When the P(C)–P(Si) center in 4H-SiC (4H polytype, charge +1, spin 1/2, on the hexagonal site of C and the quasi-cubic site of Si, about Cs symmetry, nucleus: Si with 4 C at 1.87 to 1.91 Å, 3.11 Å from the atom with the most spin, mean of 2 alike) is calculated with DD-PBE0 on HSE06 geometries (remark: this charge is never the stable one; rough, as it's sensitive to the k-mesh; the isotropic part lacks core polarization), the isotropic ²⁹Si hyperfine coupling a is -17.6 MHz and the axial ²⁹Si hyperfine coupling b (A∥ = a + 2b) is -1.22 MHz.

When the Pt(Si)–S(Si) center in Si (charge -1, spin 1/2, about Cs symmetry, nucleus: Si with 1 Pt at 2.35 Å and 3 Si at 2.35 to 2.37 Å, 2.35 Å from the atom with the most spin, mean of 2 alike) is calculated with DD-PBE0 on HSE06 geometries (remark: this charge is never the stable one; the isotropic part lacks core polarization), the isotropic ²⁹Si hyperfine coupling a is -112 MHz and the axial ²⁹Si hyperfine coupling b (A∥ = a + 2b) is -13.2 MHz.

When the P(Si)–Ti(Hf) center in hafnon (HfSiO4) (charge 0, spin 1/2, about C2v symmetry, nucleus: Si with 4 O at 1.63 Å, 3.5 Å from the atom with the most spin, mean of 2 alike) is calculated with DD-PBE0 on HSE06 geometries (remark: the isotropic part lacks core polarization), the isotropic ²⁹Si hyperfine coupling a is -4.32 MHz and the axial ²⁹Si hyperfine coupling b (A∥ = a + 2b) is -0.59 MHz.

When the Al(Si)–Li(i) center in low quartz (SiO2) (charge +1, spin 1/2, about C1 symmetry, nucleus: Si with 4 O at 1.59 to 1.69 Å, 1.69 Å from the atom with the most spin) is calculated with DD-PBE0 on HSE06 geometries (remark: HSE06, which gave the structure, may spread the hole too far; the isotropic part lacks core polarization), the isotropic ²⁹Si hyperfine coupling a is 30.3 MHz and the axial ²⁹Si hyperfine coupling b (A∥ = a + 2b) is 0.65 MHz.